Calculated properties

With r²SCAN, we obtain for the (001) facet of orthorhombic Ga₆Ni₅ [Immm, No. 71] (film thickness 17.8 Å) a surface energy per unit area of 1.28 J m⁻².
With HSE, we obtain for the (110) facet of orthorhombic Co₇Rh₃ [Amm2, No. 38] (film thickness 7.8 Å) (remark: doubtful: it includes the strain energy of another functional's geometry) a surface energy per unit area of 1.61 J m⁻².
With GGA-PBEsol, we obtain for the (100) facet of tetragonal Co₂Ge₂Zr [I4/mmm, No. 139] (film thickness 5.7 Å) a surface energy per unit area of 2.37 J m⁻².
Calculations on the (110) facet of tetragonal MnTa₂W [P4/mmm, No. 123] (film thickness 6.6 Å) with WC (remark: doubtful: it includes the strain energy of another functional's geometry) yield a surface energy per unit area of 3.22 J m⁻².